Computed values

Q: What does rVV10 give for Co<sub>4</sub>Zn intermetallic in I4/m, #87 (parallel spins)?
A: The mean density of states in a window of roughly ±0.4 eV centred on E<sub>F</sub> is 1.221 states/eV per atom, the spin polarisation near the Fermi level is -67.08 % and the largest local magnetic moment (spin contribution) is 1.558 μ_B.

Q: What does hybrid DFT (HSE06) give for FeIr<sub>2</sub>Al<sub>4</sub> intermetallic in P4<sub>2</sub>/mmc, #131?
A: The mean density of states in a window of roughly ±0.4 eV centred on E<sub>F</sub> is 0.168 states/eV per atom.

Task: estimate the hybrid DFT (HSE06) result for Hf<sub>4</sub>NiPd<sub>7</sub>Al<sub>4</sub> intermetallic in P-43m, #215.
Answer: mean density of states in a window of roughly ±0.4 eV centred on E<sub>F</sub> 0.455 states/eV per atom

Task: estimate the DFT-LDA result for CaPtSn in P213.
Answer: mean density of states in a window of roughly ±0.4 eV centred on E<sub>F</sub> 0.519 states/eV per atom

Q: What does DFT (r2SCAN) give for Y<sub>2</sub>Ag<sub>2</sub>MgGa<sub>2</sub> intermetallic in P1, #1 (Cm-ordered)?
A: The mean density of states in a window of roughly ±0.4 eV centred on E<sub>F</sub> is 0.531 states/eV per atom and the energy relative to the ordered C2/m structure is 38.22 meV/atom.

Q: What does DFT-LDA give for Zr4S2Se5Te in P3m1?
A: The mean density of states in a window of roughly ±0.4 eV centred on E<sub>F</sub> is 0.234 states/eV per atom.

Task: estimate the DFT-LDA result for niobium tungsten molybdenum sulfide (NbW<sub>2</sub>MoS<sub>8</sub>) in P3m1, #156.
Answer: mean density of states in a window of roughly ±0.4 eV centred on E<sub>F</sub> 0.201 states/eV per atom

Task: estimate the r2SCAN+rVV10 result for calcium lanthanum rhodium silicide (CaLa<sub>3</sub>Rh<sub>2</sub>Si<sub>2</sub>) in P1, #1.
Answer: mean density of states in a window of roughly ±0.4 eV centred on E<sub>F</sub> 0.654 states/eV per atom